aqueous cleavage of the Si-H bond of SiH(SiH3)2-H (a cluster model of silicon) by two HF, associative reaction path, 1 M etchant as a preformed complex, 3 added explicit waters by LC-ωPBE-D3(BJ)/SMD//B3LYP-D4 (remark: this method missed its lab check) → Gibbs free energy of association of the separated reactants into the reactant complex at 25 °C 30.7 kJ/mol, relative Gibbs free energy of TS1 (Si-F bond forming and 4 H transfers, 25 °C, separated reactants set to zero) 94.6 kJ/mol, ΔG(INT) vs. separated reactants (adduct, 25 °C) 94.7 kJ/mol, ΔGPC relative to isolated reactants (T = 25 °C) -19.0 kJ/mol